HfSnS₃ (space group No. 148) by r2SCAN meta-GGA => ΔEf -1.20 eV per atom
Ru₃Pt₃Ga₁₀ (space group No. 118) by r2SCAN meta-GGA => ΔEf -0.50 eV per atom
NaTiO(PO₄) (space group No. 62) by r2SCAN meta-GGA => ΔEf -2.79 eV per atom
ordered In₀.₅Ga₁.₅O₃ (space group No. 8) by r2SCAN meta-GGA => ΔEf -1.93 eV per atom
rock salt gallium(II) telluride by r2SCAN+rVV10 => ΔEf -0.23 eV per atom; vs measured: GaTe (C2/m): formation enthalpy -78 kJ/mol (298 K, calorimetry)
Pd₃CuZn₂ (space group No. 123) by r2SCAN meta-GGA => ΔEf -0.47 eV per atom
SrPtO₃ (space group No. 63) by HSE06 hybrid DFT => ΔEf -1.54 eV per atom
Mg₄Ni₆Ge₂AsO₁₆ (space group No. 12) by r2SCAN meta-GGA => ΔEf -1.83 eV per atom
Be2ZnAs2 (space group P-421m) by r2SCANh => ΔEf -0.21 eV per atom
AlSi2P (space group R3m) by HSE06 hybrid DFT => ΔEf -0.32 eV per atom
CuBSe₂ (space group No. 33) by HSE06 hybrid DFT => ΔEf -0.24 eV per atom
Cs₃Bi₂V₃O₁₂ (space group No. 15) by r2SCAN meta-GGA => ΔEf -2.25 eV per atom
TlCu₂SbS₄ (space group No. 152) by HSE06 hybrid DFT => ΔEf -0.29 eV per atom
ordered Mg₀.₇₅Cd₀.₂₅Po (space group No. 215) by r2SCAN+rVV10 => ΔEf -0.62 eV per atom
Ta2BBi (space group Cmcm) by r2SCAN meta-GGA => ΔEf -0.29 eV per atom
HgIn₂Te₂ (space group No. 11) by r2SCAN+rVV10 => ΔEf -0.27 eV per atom
InWO₄ (space group No. 12) by r2SCAN+U => ΔEf -2.02 eV per atom
Sc₃Ge₂Se₃ (space group No. 139) by r2SCAN meta-GGA => ΔEf -1.43 eV per atom
Ba2MnO4 (space group I4/mmm) by r2SCAN+U => ΔEf -2.62 eV per atom
Sc₃P₂S (space group No. 71) by r2SCAN meta-GGA => ΔEf -1.90 eV per atom
Ba₇Bi₈O₂₄ (space group No. 115) by r2SCAN meta-GGA => ΔEf -1.87 eV per atom
Lu₃As₂Se (space group No. 139) by r2SCAN+rVV10 => ΔEf -1.81 eV per atom
Co2Ni2Pt (space group I4/mmm) by r2SCAN meta-GGA => ΔEf -0.01 eV per atom
HfTi2TaN4 (space group Cmcm) by r2SCAN meta-GGA => ΔEf -1.70 eV per atom